Simulation summary

We ran r2SCAN+D4 on rhombohedral yttrium iridium chloride (Y4Ir2Cl) (space group R-3m, #166) and found that its rigidity modulus is 19 GPa and its Young's modulus (Y) is 50 GPa. When monoclinic hafnium zirconium nitride (HfZr5N4) (space group C2/m, #12) is calculated with r²SCAN, the rigidity modulus is 95 GPa and the Young's modulus (Y) is 245 GPa. When Ca5Al6O14 (space group Cmc21) is calculated with r²SCAN, the rigidity modulus is 50 GPa and the Young's modulus (Y) is 130 GPa. We ran r2SCANh on monoclinic Cd3Se2S (space group Cc, #9) and found that its calculated electronic band gap is 1.71 eV.